Simulation summary

According to HSE06+D3, a freestanding sheet of magnesium diiodide in R-3m (3-layer-thick film) has a conduction-band effective mass of 0.38 mₑ.